We ran r2SCAN on δ-NiIn (Pm-3m) and found that its theoretical density is 9.54 g/cm³, its energy above the lowest-energy combination of other phases is 106 meV per atom, its atomization energy per atom is 3.64 eV per atom and its DOS(EF) is 0.43 per eV per atom. We ran r2SCAN on TbMnO3 (terbium manganese oxide) (Pnma) and found that its theoretical density is 7.67 g/cm³ and its energy above the lowest-energy combination of other phases is -39 meV per atom. We ran PBEsol on La5InTe4 (lanthanum indium telluride) (I4/m) and found that its theoretical density is 6.65 g/cm³, its energy above the lowest-energy combination of other phases is 16 meV per atom and its DOS(EF) is 0.51 per eV per atom. When BaLa2O4 (barium lanthanum oxide) (Pnma) is calculated with r2SCAN, the theoretical density is 6.34 g/cm³, the energy above the lowest-energy combination of other phases is -13 meV per atom and the atomization energy per atom is 6.47 eV per atom. When La2ZnSb4 (P-4m2) is calculated with r2SCAN+rVV10, the theoretical density is 6.93 g/cm³, the energy above the lowest-energy combination of other phases is -44 meV per atom, the atomization energy per atom is 3.99 eV per atom and the DOS(EF) is 0.37 per eV per atom. When La4CoSn (C2/m) is calculated with PBEsol, the theoretical density is 7.21 g/cm³, the energy above the lowest-energy combination of other phases is 12 meV per atom and the DOS(EF) is 1.01 per eV per atom. Measurements on CsHoCdTe3 (Cmcm) find a density of 5.977 g/cm³ (orthorhombic, X-ray density). We ran r2SCAN+rVV10 on CsHoCdTe3 (cesium holmium cadmium telluride) (Cmcm) and found that its theoretical density is 6.00 g/cm³ and its energy above the lowest-energy combination of other phases is -20 meV per atom. We ran r2SCAN on Zr3O (zirconium oxide) (R-3c) and found that its theoretical density is 6.68 g/cm³, its energy above the lowest-energy combination of other phases is -13 meV per atom, its atomization energy per atom is 6.50 eV per atom and its DOS(EF) is 0.34 per eV per atom. We ran r2SCAN on Ba2PtAu (Amm2) and found that its theoretical density is 8.78 g/cm³, its energy above the lowest-energy combination of other phases is 14 meV per atom, its atomization energy per atom is 4.12 eV per atom and its DOS(EF) is 0.54 per eV per atom. We ran r2SCAN on the Fe-Pd compound Fe3Pd4 (C2/m) and found that its theoretical density is 10.08 g/cm³, its energy above the lowest-energy combination of other phases is 33 meV per atom, its atomization energy per atom is 4.44 eV per atom and its DOS(EF) is 0.52 per eV per atom. When NbGaSi (niobium gallium silicide) (Cmcm) is calculated with r2SCAN, the theoretical density is 6.85 g/cm³, the energy above the lowest-energy combination of other phases is -5 meV per atom, the atomization energy per atom is 5.12 eV per atom and the DOS(EF) is 0.22 per eV per atom. When CaAl2O4 (P21/c) is measured, the density is 2.98 g/cm³. When CaAl2O4 (P21/m) is calculated with r2SCAN, the theoretical density is 3.63 g/cm³, the energy above the lowest-energy combination of other phases is -11 meV per atom and the atomization energy per atom is 6.27 eV per atom. We ran r2SCAN on Ca2Ge3O8 (C2/m) and found that its theoretical density is 4.68 g/cm³, its energy above the lowest-energy combination of other phases is 18 meV per atom and its atomization energy per atom is 5.33 eV per atom. When the Nb-W-Mo compound Nb3W2Mo4 (P-3m1) is calculated with vdW-DF3-opt2, the theoretical density is 11.70 g/cm³, the energy above the lowest-energy combination of other phases is 7 meV per atom and the DOS(EF) is 0.51 per eV per atom. We ran r2SCAN on Ca2LaCuF8 (calcium lanthanum copper fluoride) (I4/mmm) and found that its theoretical density is 4.31 g/cm³, its energy above the lowest-energy combination of other phases is 138 meV per atom and its atomization energy per atom is 5.29 eV per atom. We ran r2SCAN on PdSc2O4 (I4/mmm) and found that its theoretical density is 5.45 g/cm³, its energy above the lowest-energy combination of other phases is 346 meV per atom and its DOS(EF) is 0.24 per eV per atom. Experimentally, BiIrS (P213) has a density of 12.41 g/cm³ (pyrite type, 298 K, ordered, X-ray density). When ullmannite-type BiIrS is calculated with r2SCAN+rVV10, the theoretical density is 12.30 g/cm³, the energy above the lowest-energy combination of other phases is -44 meV per atom and the atomization energy per atom is 4.77 eV per atom. When FeGa2Se4 (P-3m1) is calculated with r2SCAN+rVV10, the theoretical density is 5.23 g/cm³, the energy above the lowest-energy combination of other phases is 30 meV per atom and the atomization energy per atom is 3.69 eV per atom. When NiMnFeS4 (nickel manganese iron sulfide) (Imma) is calculated with r2SCAN, the theoretical density is 4.16 g/cm³, the energy above the lowest-energy combination of other phases is 7 meV per atom, the atomization energy per atom is 4.17 eV per atom and the DOS(EF) is 0.31 per eV per atom. We ran PBEsol on Y2AuSn (Amm2) and found that its theoretical density is 8.15 g/cm³, its energy above the lowest-energy combination of other phases is 25 meV per atom and its DOS(EF) is 0.47 per eV per atom. We ran r2SCAN+rVV10 on MgSb2Te4 (R-3m) and found that its theoretical density is 5.92 g/cm³, its energy above the lowest-energy combination of other phases is 18 meV per atom and its atomization energy per atom is 2.86 eV per atom. When ZrVO4 (zirconium vanadium oxide) (P2/c) is calculated with r2SCAN+U, the theoretical density is 5.48 g/cm³ and the energy above the lowest-energy combination of other phases is 5 meV per atom. In the lab, Li2ThN2 (P-3) shows a density of 6.98 g/cm³ (X-ray density). When Li2ThN2 (lithium thorium nitride) (P-3m1) is calculated with r2SCAN, the theoretical density is 7.00 g/cm³, the energy above the lowest-energy combination of other phases is -114 meV per atom and the atomization energy per atom is 4.95 eV per atom. When BiInS3 (bismuth indium sulfide) (P21/m) is calculated with r2SCAN+rVV10, the theoretical density is 5.61 g/cm³, the energy above the lowest-energy combination of other phases is 29 meV per atom and the atomization energy per atom is 3.48 eV per atom.